L10 NiPt in P4/mmm
functional: OFR2
total magnetic moment per atom: 0.54 μ_B/atom
experiment: NiPt (disordered, Fm-3m): saturation moment per atom = 0.25 μB (disordered, vibrating sample magnetometer)

LaNdTe3 in Pnma
functional: r2SCAN+rVV10
remark: 4f moments left out
total magnetic moment per atom: 0.00 μ_B/atom

Sr24W7SbO48 in P-1
functional: r2SCANh
remark: the magnetic order is undecided
total magnetic moment per atom: 0.01 μ_B/atom

tetragonal gadolinium molybdate
functional: r2SCAN+U
remark: the magnetic order is undecided
total magnetic moment per atom: 0.00 μ_B/atom

Sc31AlO32(O2)16 in Cm
functional: r2SCAN
total magnetic moment per atom: 0.00 μ_B/atom

CaNiGe in P4/nmm
functional: revTPSS
total magnetic moment per atom: 0.00 μ_B/atom

diindium pentatelluride (In2Te5) in Cc
functional: HSE06+D3
total magnetic moment per atom: 0.00 μ_B/atom

TiNb2Te6 in C2/m
functional: vdW-DF3-opt2
total magnetic moment per atom: 0.00 μ_B/atom

MgHg3Te4 in I-42m
functional: r2SCAN+rVV10
total magnetic moment per atom: 0.00 μ_B/atom

CuMn2F9 in P-3m1
functional: r2SCAN
total magnetic moment per atom: 0.50 μ_B/atom

Pd7Te in Fm-3m
functional: PBEsol
total magnetic moment per atom: 0.00 μ_B/atom

PdSe in P42/mbc
functional: r2SCAN
total magnetic moment per atom: 0.00 μ_B/atom

Ag8Cd16Al7SbS32 in I-42m
functional: r2SCANh
total magnetic moment per atom: 0.00 μ_B/atom

Th3Pd4 in R-3
functional: r2SCAN+rVV10
total magnetic moment per atom: 0.00 μ_B/atom

NaAg23(PO4)8 in I-4
functional: r2SCANh
total magnetic moment per atom: 0.00 μ_B/atom

PdIn in Pm-3m
functional: r2SCAN
total magnetic moment per atom: 0.00 μ_B/atom

Zr4Rh2N in Fd-3m
functional: r2SCAN
total magnetic moment per atom: 0.00 μ_B/atom

HfGeSe3 in R-3
functional: r2SCAN+rVV10
total magnetic moment per atom: 0.00 μ_B/atom

BiCu2O4 in I41/a
functional: r2SCAN
total magnetic moment per atom: 0.00 μ_B/atom

Hg24Zn7ReSe32 in I-42m
functional: r2SCAN+rVV10
total magnetic moment per atom: 0.00 μ_B/atom

Zr7O11N2 in P1
functional: r2SCAN
total magnetic moment per atom: 0.00 μ_B/atom

Ce2Ni2Zn in Immm
functional: r2SCAN+rVV10
total magnetic moment per atom: 0.00 μ_B/atom

magnesium dibromide (MgBr2) in R-3m
functional: r2SCAN+rVV10
total magnetic moment per atom: 0.00 μ_B/atom

ScPd3Sn in Cmcm
functional: r2SCAN
total magnetic moment per atom: 0.00 μ_B/atom